Simulation summary

[rev-vdW-DF2 with HSE06 band edges] anatase (titanium(IV) oxide), vanadium-for-titanium substitution, chemical potentials referenced to the elemental phases (remark: not checked against measurements): E_form (EF at midgap) = 1.61 eV, stable charge state q at midgap EF = 1 e
[ωB97M-V//ωB97X-D3(BJ)] the gas-phase dissociation InH3(OMe2)⁺ (rearranged) → InH3 + Me2O⁺ (remark: not checked against measurements; DFT may falsely share the charge between the ion's pieces): E_diss at 0 K = 1.74 eV
[GGA-PBEsol] tungsten cluster containing 4 atoms, supported on copper(111), adsorbed without reacting with the surface (remark: the same calculation in r2SCAN+rVV10 missed its lab check; rests on an intact structure that is metastable against reacting with the surface): energy of the heaped or upright form less the flat-lying form = 0.88 eV
[HSE06 ΔSCF on r²SCAN geometries] α-quartz SiO2 [P3221], Ge on Si's site next to S on O's site, charge 0, atom: O with 1 Si at 1.62 Å and 1 Ge at 1.74 Å, 1.7 Å from the defect (remark: such values missed their lab check): O 1s core-level shift relative to the perfect crystal = -0.26 eV
[ωB97M-V/SMD//B3LYP-D4 with no outer waters] [Cu(SO4)(OH)]²⁻(aq), linear, singlet, ligand bound by 1 sulfuryl O; ligand, in any protonation state: sulfate: intrinsic atomic orbital (IAO) charge of the Cu atom = 0.67 e, IAO charge on the SO4 ligand = -1.85 e, partial charge on the hydroxide ligand from intrinsic atomic orbital analysis = -0.82 e, net atomic charge of the most positive H from IAO population analysis = 0.368 e
[HSE06 on r²SCAN+rVV10 geometries] layered hexagonal (held flat) AlN with Sc on 50% of the cation sites, clamped to the wurtzite phase's (0001) plane at +2% biaxial strain, one quasi-random Al24Sc24N48 cell (remark: this method missed its lab check): calculated VBM–CBM gap (counting any defect levels) = 2.11 eV
[transition-state theory on optB88-vdW//r²SCAN+rVV10] clean W(110), reaction Mo(PhEt)2 → C16H19Mo* + H* (by C-H scission; Mo(PhEt)2 = bis(ethylbenzene)molybdenum) at a full inhibitor layer of butanethiol (bound by BuSH → C4H9* + S* + ½ H2; 2.7 per nm²), 1.48 nm² supercell, gas pressure 10 Pa (remark: not checked against measurements; an unconfirmed saddle; the inhibitors move aside, over an unknown barrier; with estimated vibrations): Arrhenius activation energy at 250 °C, relative to the adsorbed state = 0.98 eV, common logarithm of the forward reaction rate coefficient (per second, from the adsorbed state) at 250 °C = 2.2, common logarithm of the rate coefficient for the reverse process (per second) at 250 °C = 5.2
[PBEsol on HSE06 geometries] beta-trisilicon tetranitride, Mn_Si, charge 0, spin 3/2, about Cs symmetry, nucleus: Si with 4 N at 1.72 to 1.74 Å, 3.07 Å from the atom with the most spin: integrated spin magnetization in the atom's Voronoi volume = 0.013 electrons
[HSE06] Si2CN4 (silicon carbodiimide nitride) [Aea2], Cl_i, chemical potentials referenced to the elemental phases (remark: a lower state may be missing; not checked against measurements): E_form (EF at midgap) = 0.97 eV, stable charge state q at midgap EF = -1 e, formation energy at the VBM for charge state +1 = 0.89 eV, formation energy at the VBM for charge state 0 = 2.10 eV, formation energy at the VBM for charge state -1 = 3.88 eV
[rev-vdW-DF2] substitutional F at the Rh site 0.2 Å below the Al/Rh-terminated RhAl(110) surface, structural relaxation displaces fluorine from the site (remark: this method missed its lab check on pure metals): substitution energy of F for Rh (F referenced to gas-phase HF minus ½ H2, Rh to solid Rh) = 0.36 eV, segregation energy ΔE_seg referenced to a like site 4.3 Å beneath the surface (negative values favour this site) = -2.67 eV
[r²SCAN with HSE06 band edges] α-quartz germanium(IV) oxide [P3121], Sb_Ge (remark: this method missed its lab check on levels): 0–0 transition energy for hole capture starting from charge state -1 = 3.82 eV, lattice relaxation energy for hole capture by the -1 charge state = 2.09 eV, mean phonon energy Eph for capture of a hole by the -1 charge state = 30 meV, lower limit on the Huang–Rhys factor for hole capture by a center of charge -1 = 69.5, classical barrier ΔEb for non-radiative hole capture in the -1 charge state = 0.36 eV, emission linewidth at 300 K for hole capture by the -1 charge state = 0.82 eV
[PBE0-D3(BJ)] gas-phase reaction GaMe2(acac) → GaMe(acac) + Me, acac: acetylacetonato: reactant Ga-C distance to the leaving group = 1.952 Å, total Wiberg-Mayer bond index to the leaving ligand = 0.86, relaxed force constant of the breaking bond = 239 N/m, Q_Bader(L), L = leaving ligand, reactant geometry = -0.43 e, vertical electronic dissociation energy (unrelaxed fragments) = 371 kJ/mol
[HSE06 on r²SCAN geometries] amorphous In-Ga-Zn oxide (In:Ga:Zn = 4:2:3), O atom (bonded to 1 In and 2 Ga at 1.85 to 2.08 Å), defect-free, quenched sample 4 (remark: such values missed their lab check; a learned potential made the glass): electric quadrupole coupling constant C_Q of the O-17 nucleus = 6.70 MHz
[r²SCAN] a-InGaZnO4 obtained at a quenching rate of 3 K ps⁻¹, In atom (neighbours O at 2.05, 2.10, 2.14, 2.25 and 2.29 Å; H at 1.97 Å; nearest metal Ga at 2.96 Å; 1.97 Å from the defect) at an O vacancy holding two H (charge 0; as two H on metals; the missing O was bonded to 3 In and 1 Zn; nearest metals Zn at 1.9 Å, In at 2.2 Å, In at 2.2 Å, In at 2.3 Å and Ga at 3.1 Å) (remark: not checked against measurements; a learned potential made the glass; with the core hole its sign may differ): In 1s binding energy shift without final-state effects, relative to the In average in the defect-free film = -0.18 eV, change in the atom's initial-state In 1s binding energy on introducing the defect = 0.32 eV
[HSE06 ΔSCF on r²SCAN geometries] amorphous indium-zinc oxide (1:2 In:Zn), metal atom (of those within 4 Å) whose 1s level changes most at interstitial H (charge +1) (remark: not checked against measurements; a learned potential made the glass): 1σ spread of the In 3d core-level binding-energy shift over 4 sites where that atom is In = 0.23 eV
[HSE06 on r²SCAN geometries] amorphous phase of In-Ga-Zn-O with 1:2:1 cation stoichiometry, O atom (bonded to 1 In, 2 Ga and 1 Zn; 2.86 Å from the defect) at an O vacancy (charge +2; the missing O was bonded to 2 Ga and 1 Zn; nearest metals Zn at 2.2 Å, Ga at 2.3 Å, Ga at 2.6 Å, Zn at 3.3 Å and Zn at 3.5 Å) (remark: such values missed their lab check; a learned potential made the glass): electric quadrupole coupling constant C_Q of the O-17 nucleus = -2.37 MHz
[GGA-PBEsol] perfect crystal of bcc Mo, 0 K tensile loading normal to (310), laterally clamped and unsheared, slip excluded by the minimal cell, tension-positive convention: normal stress σ at a strain of 0% = -0.2 GPa, normal stress σ at a strain of 3% = 12.7 GPa, normal stress σ at a strain of 6% = 22.9 GPa, normal stress σ at a strain of 9% = 30.7 GPa, normal stress σ at a strain of 12% = 36.3 GPa, normal stress σ at a strain of 15% = 39.7 GPa
[PBEsol + Landauer transport] C11b MoSi2(110) / Si-terminated fluorite NiSi2(111) junction, bottom-up layer order, 3:4 surface-cell ratio, up to 1.5% applied strain, close-packed rows parallel (remark: the same calculation in r2SCAN missed its lab check on sharp joins of pure metals; an idealized interface; sensitive to the cell, as the crystal has few channels; a lower structure may exist): AR = 8.35 fΩ m², average electron reflection probability R from the lower MoSi2 side = 38.4 %, mean backscattering probability for electrons from the upper NiSi2 = 87.2 %, conductance per area from the Landauer formula = 0.07521 ×10¹⁵ S/m²
[r²SCAN+rVV10] polar orthorhombic (Pca21) HfO2 with Si on 6.25% of the cation sites, (111)-oriented film at +1% epitaxial strain, biaxial, one Hf30Si2O64 special quasirandom structure, uniform switching in which polar layers become spacers and vice versa: transition-state cell volume normalized per cation site = 34.42 Å^3, calculated VBM–CBM gap (at the transition state) = 5.34 eV
[r²SCAN+rVV10] Cu_4 supported on non-terminated Ge(100) with a p(2×2) buckled-dimer structure, lowest-energy 2D structure, lying flat: d_min(Cu-Cu) in the cluster = 2.39 Å, nearest-neighbour distance to surface Ge = 2.42 Å, cluster net charge from Bader analysis = 0.42 e, ms of the cluster (Hirshfeld, net) = 0.0 μB, E_adh, frozen free-cluster reference (positive = bound) = 7.04 eV
[r²SCAN] Pt (platinum) [Fm-3m], C_i, preferred site, C with 4 Pt nearest neighbors, CH4 as C source and H2 as by-product (remark: this method missed its lab check on heats of solution; run without spin, though r2SCAN would give the crystal moments): solution energy E_sol excluding zero-point energy = 2.95 eV, solution energy E_sol including zero-point energy = 2.41 eV
[r²SCAN+rVV10] AlMe2Cl adsorbed on AlN(10-10), with one OH on each top Al and one H on each top N, coverage 1.08 per nm², intact (remark: not checked against measurements; the surface is metastable, as it has a lower form): energy of adsorption from one-half of an isolated [(CH3)2AlCl]2 molecule = -1.09 eV
[PBEsol (partly with r²SCAN force constants) + T-matrix and Boltzmann transport] alpha-aluminum(III) oxide, Ni_Al, charge state +1, free-carrier scattering neglected, defect concentration 1 × 10²⁰ cm⁻³, directionally averaged (remark: the same calculation in r2SCAN missed its lab check on dopants that give free carriers; the defect's scattering is probably a little low): κ_lat at 300 K with the defect modeled as a pure force-constant perturbation = 34.6 W/(m·K)
[ωB97M-V without VV10//ωB97X-D3(BJ)] gaseous Co(CO)2(NO), name: dicarbonyl(nitrosyl)cobalt (remark: not checked against measurements; spin-contaminated): static electronic polarizability (αxx + αyy + αzz)/3 = 11.7 Å^3